First-principles data

| Compound | System | Method | Remark | ⁶⁹Ga quadrupole coupling constant [MHz] | Spin density integrated over the atom's Voronoi cell [electrons] |
|---|---|---|---|---|---|
| gallium(III) nitride | Mn(Ga)-V(Ga) associate, charge -2, spin 3/2, about Cs symmetry, nucleus: Ga with 4 N at 1.94 to 1.96 Å, 3.18 Å from the atom with the most spin | r2SCAN on HSE06 geometries | may be spin-contaminated | 4.99 | 0.005 |